Calculated properties

## AgGaY₂ (Amm2)
r²SCAN results
density of electronic states g(E) within roughly 0.2 eV on either side of the Fermi level: 0.729 states/eV per atom
average Fermi velocity: 3.314 10⁵ m/s
direction-averaged ω_p: 3.210 eV
(ρλ)_avg over directions: 18.39 10⁻¹⁶ Ω m²

## VPd5 (Cmmm)
r²SCAN results
density of electronic states g(E) within roughly 0.2 eV on either side of the Fermi level: 0.975 states/eV per atom
spin polarisation near the Fermi level: 49.23 %
max. atomic spin moment m_s: 1.646 μ_B

## Al₃Ru₂ (I4/mmm), +1% uniaxial strain along [100]
LDA results
density of electronic states g(E) within roughly 0.2 eV on either side of the Fermi level: 0.270 states/eV per atom
E(ε) − E(0): 1.111 meV/atom
σ_uniaxial (tensile > 0): 2.749 GPa

## BaCuIr₂ (R3m), -2.4% biaxial strain in the (0001) plane
r²SCAN results
density of electronic states g(E) within roughly 0.2 eV on either side of the Fermi level: 0.955 states/eV per atom
average Fermi velocity: 2.771 10⁵ m/s
E(ε) − E(0): 31.91 meV/atom
direction-averaged in-plane stress σ_ip (positive for tension): -9.646 GPa